Calculations on a substitutional Ba impurity at the K site (Ba_K) in trigonal KNaPH (space group P3m1, trigonal) (1 out of 18) with LDA (remark: doubtful) yield a net spin moment of the cell of 0.002 μB and a largest spin moment on one atom of 0.000 μB.
With r2SCAN, we obtain for a substitutional Co impurity at the Cu site (Co_Cu) in CuMoO₄-III (1 out of 4) (remark: not the ground state) a net spin moment of the cell of 6 μB and a largest spin moment on one atom of 2.617 μB.
With LDA, we obtain for C substituting for S (4-fold site) in Bi2OS2 (space group P4/nmm) (12.5% C) (remark: doubtful: the moment doesn't fit the electron count, so bands are partly filled on this k-mesh) a net spin moment of the cell of 1 μB and a largest spin moment on one atom of 0.603 μB.
Calculations on a substitutional Ni impurity at the Ge site (Ni_Ge) in orthorhombic MgGeN₂ (space group Pna2₁, orthorhombic) (1 out of 8) with TASK yield a net spin moment of the cell of 3.991 μB and a largest spin moment on one atom of 1.933 μB.
With PBEsol, we obtain for a substitutional Fe impurity at the Al site (Fe_Al) (site 1 of 2) in trigonal In₄Al₂P₃As₃ (space group P3m1, trigonal) (1 out of 8) (remark: doubtful: the moment doesn't fit the electron count, so bands are partly filled on this k-mesh) a net spin moment of the cell of 4.559 μB and a largest spin moment on one atom of 3.293 μB.
With r²SCAN+rVV10, we obtain for a substitutional Mn impurity at the Cd site (Mn_Cd) (site 4 of 7) in monoclinic Cd₇SSe₂Te₄ (space group Cm, monoclinic) (1 out of 14) a net spin moment of the cell of 5 μB and a largest spin moment on one atom of 4.418 μB.
Calculations on a neutral In vacancy defect (Vac_In) in rhombohedral InMn₂GaO₆ (space group R3, rhombohedral) (calculated in a cell of 40 atoms) with r²SCAN+rVV10 yield a net spin moment of the cell of 29 μB and a largest spin moment on one atom of 3.546 μB.
With r²SCAN+rVV10, we obtain for a neutral Mo interstitial in Mo2S3Se (space group P-6m2) (36-atom cell) a net spin moment of the cell of 4.017 μB and a largest spin moment on one atom of 2.441 μB.
Calculations on C substituting for O (site 1 of 4) in LaTaO4 (space group Cmc21) (12.5% C) with LAK yield a net spin moment of the cell of 2 μB and a largest spin moment on one atom of 0.782 μB.
With r2SCAN, we obtain for a neutral Co antisite on the Mg site (Co_Mg) in cubic MgCo (space group Fd3̄m, cubic) (calculated in a cell of 24 atoms) a net spin moment of the cell of 22.06 μB and a largest spin moment on one atom of 2.038 μB.
With r2SCAN, we obtain for a neutral Cr vacancy defect (Vac_Cr) in tetragonal Ba₃CrO₅ (space group I4/mcm, tetragonal) (calculated in a cell of 36 atoms) a net spin moment of the cell of 2 μB and a largest spin moment on one atom of 0.830 μB.
Calculations on a neutral Mg vacancy defect (Vac_Mg) in tetragonal K₂MgSnTe₄ (space group I4̄2m, tetragonal) (calculated in a cell of 32 atoms) with r2SCAN (remark: doubtful) yield a net spin moment of the cell of 2 μB.
Calculations on a substitutional Bi impurity at the Te site (Bi_Te) in rhombohedral Mg₂TeCl₂ (space group R3̄m, rhombohedral) (1 out of 7) with rVV10 (remark: doubtful: the moment doesn't fit the electron count, so bands are partly filled on this k-mesh) yield a net spin moment of the cell of 0.556 μB and a largest spin moment on one atom of 0.126 μB.
With PBEsol, we obtain for a substitutional Co impurity at the Pd site (Co_Pd) (site 5 of 5) in tetragonal MnPd₁₂Au₃ (space group P4/mmm, tetragonal) (1 out of 24) (remark: doubtful) a net spin moment of the cell of 13.06 μB.
With r²SCAN+D3(BJ), we obtain for a neutral Ga vacancy defect (Vac_Ga) (site 1 of 3) in monoclinic In₅Ga₃Se₈ (space group Pm, monoclinic) (calculated in a cell of 32 atoms) (remark: doubtful) a net spin moment of the cell of 1 μB.
With HSE06, we obtain for a substitutional Ni impurity at the Pt site (Ni_Pt) (next to 2 Ag and 10 Pt) in hexagonal Pt₁₃Ag₃ (space group P6̄m2, hexagonal) (1 out of 26) (remark: doubtful) a net spin moment of the cell of 3.06 μB.
With r2SCAN, we obtain for a substitutional Ga impurity at the Zr site (Ga_Zr) in monoclinic ZrO₂ (1 out of 8) (remark: doubtful) a net spin moment of the cell of 1 μB.
With PBEsol, we obtain for a substitutional Se impurity at the Cl site (Se_Cl) in a sheet of ZrBrCl (dopant: Se, 25%) (remark: doubtful) a net spin moment of the cell of 0.249 μB and a largest spin moment on one atom of 0.080 μB.
Calculations on neutral H in an interstitial position (Hᵢ) in rhombohedral HgMnF₆ (space group R3̄, rhombohedral) (calculated in a cell of 32 atoms) with MS-PBEl yield a net spin moment of the cell of 13 μB and a largest spin moment on one atom of 3.664 μB.
With TASK, we obtain for a neutral In-on-As antisite (site 1 of 4) in InGa6As7 (space group I-4m2) (28-atom cell) (remark: doubtful: the moment doesn't fit the electron count, so bands are partly filled on this k-mesh) a net spin moment of the cell of 0.715 μB and a largest spin moment on one atom of 0.074 μB.
With rVV10, we obtain for a neutral vanadium vacancy defect (Va_V) in monoclinic MgV₂Cl₆ (space group C2/m, monoclinic) (calculated in a cell of 27 atoms) (remark: not the ground state) a net spin moment of the cell of 13 μB and a largest spin moment on one atom of 2.441 μB.
With PBEsol, we obtain for a substitutional Si impurity at the P site (Si_P) (next to 4 Al) in trigonal In₃Al₃P₂As₄ (space group P3m1, trigonal) (1 out of 6) (remark: doubtful) a net spin moment of the cell of 0.156 μB and a largest spin moment on one atom of 0.019 μB.
With r2SCAN, we obtain for a substitutional In impurity at the Sn site (In_Sn) in monoclinic Mg₃CdSn₂O₈ (space group C2/m, monoclinic) (1 out of 4) a net spin moment of the cell of 1 μB and a largest spin moment on one atom of 0.209 μB.
With r2SCAN, we obtain for a substitutional Sn impurity at the As site (Sn_As) in rhombohedral Na₄CdAs₂ (space group R3̄m, rhombohedral) (1 out of 14) a net spin moment of the cell of 1 μB and a largest spin moment on one atom of 0.145 μB.